When trigonal Cd6SSe3Te2 [P3m1] is calculated with PBEsol+D3(BJ) (remark: doubtful: it includes the strain energy of another functional's geometry), the formation energy is -0.40 eV/atom.
When trigonal Pb3O2S [P-3m1] is calculated with MACE-MPA-0 (machine-learned potential), the formation energy is -0.84 eV/atom.
When hexagonal Na2OsO4 [P-62m] is calculated with PBE, the formation energy is -1.36 eV/atom.
We ran revPBE on orthorhombic TlAuO [Cmme] and found that its formation energy is -0.23 eV/atom.
We ran rVV10 on orthorhombic TaReMoP3 [Amm2] and found that its formation energy is -0.46 eV/atom.
When orthorhombic NbHfO4 [Cmmm] is calculated with PBE, the formation energy is -2.99 eV/atom.
We ran PET-OMat-S (machine-learned potential) on Ni2TeSe [P-6m2] and found that its formation energy is -0.19 eV/atom.
When rhombohedral Rb2CdSe2O6 [R-3m] is calculated with PW91 (remark: doubtful: it includes the strain energy of another functional's geometry), the formation energy is -1.26 eV/atom.
When cubic K4I3Cl [Pm-3m] is calculated with PBE+D3 (remark: doubtful: it includes the strain energy of another functional's geometry), the formation energy is -1.86 eV/atom.
We ran PBEsol on tetragonal HfMoC2 [P4/mmm] and found that its formation energy is -0.45 eV/atom.
We ran r²SCAN+D3(BJ) on trigonal Al3B3N4As2 [P3m1] and found that its formation energy is -0.20 eV/atom.
When trigonal MgZnSe2 [P3m1] is calculated with LDA, the formation energy is -0.93 eV/atom.